DFT results

Crystal	Symmetry	Case	Theory	Calculated minimum direct energy gap [eV]
Pb6CdSe7	I4/mmm, tetragonal	-	HSE06	0.910
In2GaAlSe4	C2, monoclinic	-	DD-RSH-CAM+SOC	2.297
Cd3SeTe2	Imm2, orthorhombic	-	MS2	0.807
HgPtCl6	C2/m, monoclinic	+3% axial strain along [001] at fixed cross-section	r2SCAN	1.591
AlGaV2O8	C2/m, monoclinic	-	r2SCAN	3.569
AgCuCdSiTe4	I-4	-	HSE06	1.163
Cd3Zn2Se2Te3	R3m, rhombohedral	-	HSE06	1.046
MgZn5S4Se2	P3m1, trigonal	-	DD-PBE0	2.966
Mg7S2Se3Te2	R3m, rhombohedral	+1% (0001) biaxial strain	vdW-DF-cx	1.570
K2HgSe	Fm-3m, cubic	-	r2SCANh	2.629
Cd2Hg2ZnTe5	Cm, monoclinic	-	LDA	0.187
SrGaTaS5	C2/c, monoclinic	-	WC	0.192